Computed values

[r2SCAN] C40 HfSn₂(11-21): work function = 4.18 eV
[r2SCAN] elemental rhodium (Rh) (space group Pm-3m), (221) facet: work function = 4.49 eV [experiment: Rh (Fm-3m): work function = 4.98 eV (thermionic emission)]
[r2SCAN+rVV10] 9R Li (space group R-3m), (01-12) surface: work function = 3.11 eV [experiment: Li (Im-3m): work function = 2.93 eV (polycrystal, field emission)]
[r2SCAN] Ni2Ga (space group P63/mmc), (11-24) surface, no spin: work function = 4.67 eV
[r2SCAN+rVV10] Sc₄SbTe₄(001) (space group C2/m): work function = 4.35 eV
[r2SCAN] Mg₂PtGa(10-12) (space group P6₃/mmc): work function = 3.81 eV
[r2SCAN] Tb₂RhAl₃(11-23) (space group R-3m): work function = 3.57 eV
[r2SCAN] Sc₄HfN₅(110) (space group I4/mmm): work function = 2.29 eV
[r2SCAN+rVV10] RhPd₃Bi₈(102) (space group P2/m): work function = 4.34 eV
[r2SCAN] Sr₂CuGa₇(111) (space group P-4m2): work function = 3.71 eV
[r2SCAN+rVV10] Nb₈Mo(001) (space group Fmmm): work function = 4.65 eV
[r2SCAN] NbIr₂(112) (space group I4₁/amd): work function = 4.41 eV
[r2SCAN] Ba₃CrSe₅(10-10) (space group P6₃/mcm): work function = 2.01 eV
[PBEsol] CsCl-type ScPt(111): work function = 3.61 eV
[r2SCAN+rVV10] La₃GaO(110) (space group Pm-3m): work function = 2.56 eV
[r2SCAN] Mn₃Fe(212) (space group P4/mmm): work function = 4.29 eV